Calculations on N on O's site next to Zn on Sn's site in rutile SnO2 in P42/mnm (charge +2, spin 1/2, about C1 symmetry, nucleus: Sn with 6 O at 2.03 to 2.21 Å, 3.06 Å from the atom with the most spin) with r²SCAN on HSE06 geometries (remark: the isotropic part lacks core polarization) yield an isotropic ¹¹⁹Sn hyperfine coupling constant A_iso of -318 MHz and an A_dip(¹¹⁹Sn) (A∥ = A_iso + 2A_dip) of -13.0 MHz.